{"compound": "tetragonal InAlP₂", "space_group": "P4̄m2", "system": "point defect Ca_In", "method": "r2SCAN with HSE06 band edges + a polaron self-interaction correction", "remark": "may be too deep; this method missed its lab check", "(-/0) CTL above the VBM [eV]": 0.35, "(-/0) CTL below the CBM [eV]": 1.92}
{"compound": "gallium phosphide", "system": "point defect Zr_Ga, total magnetic moment 1 μB for q = 0 and 2 μB for q = -1", "method": "HSE06 hybrid DFT", "(-/0) CTL above the VBM [eV]": 1.97, "(-/0) CTL below the CBM [eV]": 0.28}
{"compound": "gallium nitride", "system": "(Si_Ga + Li_Ga) complex, lowest-energy configuration for each charge state", "method": "DD-r2SCAN", "remark": "its two charges lie on unlike sites or axes; not checked against measurements", "(0/+) CTL above the VBM [eV]": 0.51, "pressure coefficient of the (+1/0) charge transition level with respect to the valence band edge [meV/GPa]": -7, "shift per unit pressure of the (+1/0) trap depth measured from the conduction band edge, EC − ET [meV/GPa]": 45}
{"compound": "cubic Zn₄SeS₃", "space_group": "P4̄3m", "system": "point defect Wᵢ, ordered alloy", "method": "G0W0 from r2SCAN + r2SCAN relaxation energies", "remark": "a lower state may be missing; spin-orbit coupling matters here, and is left out; less sure for a partly filled d or f shell; the host's gap may be too narrow; not converged with the cell's size; not checked against measurements", "(0/+) CTL above the VBM [eV]": 2.69}
{"compound": "gallium arsenide", "system": "(V_Ga + O_As) complex, total magnetic moment 1 μB for q = -1 and 0 μB for q = -2", "method": "DD-r2SCAN", "(2-/-) CTL above the VBM [eV]": 0.52, "(2-/-) CTL below the CBM [eV]": 0.83}
{"compound": "monoclinic YAl₃N₄", "space_group": "Cm", "system": "point defect K_Al, ordered alloy, Wyckoff position 2a, coordinated by 4 N at an average distance of 1.95 Å", "method": "G0W0 from r2SCAN + r2SCAN relaxation energies", "remark": "an unsure finite-size correction; the host's gap may be too narrow; not converged with the cell's size; not checked against measurements", "(3+/4+) CTL above the VBM [eV]": 1.13}
{"compound": "rutile (titanium dioxide)", "system": "point defect Ir_Ti, total magnetic moment 3 μB for q = +2 and 2 μB for q = +1", "method": "HSE06 hybrid DFT", "remark": "depends on the cell's size", "(+/2+) CTL above the VBM [eV]": 1.02, "(+/2+) CTL below the CBM [eV]": 2.40}
{"compound": "aluminum nitride", "system": "(V_N + B_Al) complex, net spin moment: 1 μB for charge -2, 0 μB for charge -3, metastable defect configuration for charge -2", "method": "DD-r2SCAN", "remark": "it has rearranged away from the named sites; one charge is never the lowest (negative U); the same atoms are lower as another defect", "(3-/2-) CTL above the VBM [eV]": 5.58, "(3-/2-) CTL below the CBM [eV]": 1.07}
{"compound": "silicon", "system": "(Pt_Si + As_Si) complex, total magnetic moment 0 μB for q = +1 and 1 μB for q = 0", "method": "DD-r2SCAN", "(0/+) CTL above the VBM [eV]": 0.56, "(0/+) CTL below the CBM [eV]": 0.58}
{"compound": "indium phosphide", "system": "point defect Ta_In, lowest-energy configuration for each charge state", "method": "DD-r2SCAN", "(0/+) CTL above the VBM [eV]": 0.91, "pressure coefficient of the (+1/0) charge transition level with respect to the valence band edge [meV/GPa]": -9, "shift per unit pressure of the (+1/0) trap depth measured from the conduction band edge, EC − ET [meV/GPa]": 96}
{"compound": "zinc-blende SiGe", "space_group": "F-43m", "system": "interstitial H next to interstitial O, an ordered alloy, net spin 0 μB at charge +1 and 1 μB at charge 0, in a metastable form at charge 0", "method": "DD-r2SCAN", "remark": "one charge is never the lowest (negative U); depends on the cell's size", "(0/+) CTL above the VBM [eV]": 1.04, "(0/+) CTL below the CBM [eV]": 0.05}
{"compound": "rhombohedral barium titanate", "space_group": "R3m", "system": "point defect Pdᵢ", "method": "r2SCAN with HSE06 band edges", "remark": "a lower state may be missing; less sure for a partly filled d or f shell; a charge may not be stable; the host's gap is unsure", "(3+/4+) CTL above the VBM [eV]": 0.51, "(3+/4+) CTL below the CBM [eV]": 3.45, "(2+/3+) CTL above the VBM [eV]": 0.59, "(2+/3+) CTL below the CBM [eV]": 3.37, "(+/2+) CTL above the VBM [eV]": 3.02, "(+/2+) CTL below the CBM [eV]": 0.94}
{"compound": "monoclinic boron carbide", "space_group": "Cm", "system": "point defect Pdᵢ", "method": "r2SCAN with HSE06 band edges", "remark": "a lower state may be missing; less sure for a partly filled d or f shell; an unsure finite-size correction; the host's gap may be too narrow", "(+/2+) CTL above the VBM [eV]": 0.32, "(+/2+) CTL below the CBM [eV]": 3.47}
{"compound": "stibnite antimony trisulfide", "space_group": "Pnma", "system": "point defect Nb_Sb, Wyckoff position 4c, coordinated by 5 S at an average distance of 2.70 Å", "method": "r2SCAN+rVV10 with HSE06 band edges", "remark": "less sure for a partly filled d or f shell", "(+/2+) CTL above the VBM [eV]": 1.09, "(+/2+) CTL below the CBM [eV]": 0.73, "(0/+) CTL above the VBM [eV]": 1.33, "(0/+) CTL below the CBM [eV]": 0.49, "(2-/0) CTL above the VBM [eV]": 1.44, "(2-/0) CTL below the CBM [eV]": 0.39}
{"compound": "1T-hafnium disulfide", "system": "point defect Auᵢ", "method": "DD-RSH-CAM", "remark": "not converged with the cell's size; a lower state may be missing; spin-orbit coupling matters here, and is left out; less sure for a partly filled d or f shell; a charge may not be stable; this method missed its lab check", "(2+/3+) CTL above the VBM [eV]": 0.40, "(2+/3+) CTL below the CBM [eV]": 1.66}
{"compound": "cubic scandium oxide", "space_group": "Ia3̄", "system": "point defect V_Sc, on Sc bonded to 6 O at 2.12 Å on average, magnetization 0 μB per cell at charge +1 and 1 μB per cell at charge 0", "method": "DD-r2SCAN", "remark": "the spin is unsure; may be a broken-symmetry spin state", "(0/+) CTL above the VBM [eV]": 1.49, "(0/+) CTL below the CBM [eV]": 5.22}
{"compound": "cubic GaAl₃P₄", "space_group": "P4̄3m", "system": "point defect Mn_Ga, ordered alloy", "method": "DD-RSH-CAM", "remark": "less sure for a partly filled d or f shell; a charge may not be stable; this method missed its lab check", "(0/+) CTL above the VBM [eV]": 0.21, "(0/+) CTL below the CBM [eV]": 2.25, "(-/0) CTL above the VBM [eV]": 0.42, "(-/0) CTL below the CBM [eV]": 2.04}
{"compound": "tetragonal SrTiO3", "space_group": "I4/mcm", "system": "Ru on Ti's site, net spin 2 μB at charge 0 and 1 μB at charge -1", "method": "HSE06 hybrid DFT", "remark": "depends on the cell's size; may include a distortion of the host itself", "(-/0) CTL above the VBM [eV]": 2.33, "(-/0) CTL below the CBM [eV]": 1.02}
{"compound": "additional molybdenum atom in the amorphous As₂Se₃ matrix", "system": "ensemble mean over amorphous models, lowest-energy site in each", "method": "r2SCAN+rVV10 on r2SCAN geometries", "remark": "not checked against measurements; a learned potential made the glass; the guest binds to a flaw of the glass in some cells; inside a band", "(4+/5+) CTL above the VBM [eV]": -0.53, "(2+/4+) CTL above the VBM [eV]": -0.34}
{"compound": "cubic yttrium oxide", "system": "point defect Fe_Y, Wyckoff 8a site, 6-fold coordinated by O, mean neighbour distance 2.28 Å", "method": "DD-RSH-CAM", "remark": "less sure for a partly filled d or f shell; a charge may not be stable; the carriers may be the host's own; the host's gap may be too wide; this method missed its lab check", "(2-/-) CTL above the VBM [eV]": 6.93, "(2-/-) CTL below the CBM [eV]": 0.15}
{"compound": "alpha-Al2O3", "space_group": "R-3c", "system": "N on O's site next to a vacancy of O, net spin 0 μB at charge +1 and 1 μB at charge 0", "method": "HSE06 hybrid DFT", "(0/+) CTL above the VBM [eV]": 4.10, "(0/+) CTL below the CBM [eV]": 4.02}
{"compound": "tetragonal Al₂SbAs", "space_group": "P4̄m2", "system": "point defect Sn_Sb, ordered alloy", "method": "r2SCAN+rVV10 with HSE06 band edges", "remark": "not converged with the cell's size; spin-orbit coupling matters here, and is left out; this method missed its lab check", "(0/+) CTL above the VBM [eV]": 0.12, "(0/+) CTL below the CBM [eV]": 1.21}
{"compound": "cubic boron arsenide", "system": "point defect Te_As", "method": "HSE06 + a hydrogenic model with r2SCAN's band mass", "remark": "this method missed its lab check", "(0/+) CTL above the VBM [eV]": 1.78, "(0/+) CTL below the CBM [eV]": 0.05}
{"compound": "cubic Mg₃CdTe₄", "space_group": "P4̄3m", "system": "point defect C_Mg, ordered alloy", "method": "G0W0 from r2SCAN + r2SCAN+rVV10 relaxation energies", "remark": "spin-orbit coupling matters here, and is left out; a charge may not be stable; the host's gap may be too narrow; not converged with the cell's size; not checked against measurements", "(-/0) CTL above the VBM [eV]": 2.69, "(2-/-) CTL above the VBM [eV]": 2.69}